{"compound": "gaseous B(NMe2)", "system": "name: (dimethylamido)boron", "method": "r2SCAN-D4//ωB97X-D3(BJ)", "remark": "not checked against measurements", "adiabatic ionization energy [eV]": 8.02}